{"compound": "Sn2ZrHfS8", "space_group": "C2/m, no. 12", "method": "r²SCAN+rVV10", "calculated band gap [eV]": 0.29}
{"compound": "VTa2SiC4", "space_group": "P3m1, no. 156", "method": "PBEsol+DMFT", "calculated band gap [eV]": 0.00}